Simulation summary

Q: What does r²SCAN give for the (001) facet of scheelite-type PbWO4 (space group I41/a) (14.9 Å film)?
A: The electron affinity (EA) is 3.84 eV.